Computed values

Q: What does r²SCAN+rVV10 give for Cu(100) with Ir in a quarter of its top layer (remark: the added element's arrangement is assumed)?
A: The mean d-band energy of surface-layer Cu relative to the Fermi energy is -2.37 eV and the mean d-band energy of surface-layer Ir relative to the Fermi energy is -1.64 eV.